Calculated properties

With PBEsol, we obtain for Bi_Se (6-fold site) in Cu4BaSe3 (space group Cmcm) (sublattice concentration 1/12) a substitution energy of 1.44 eV.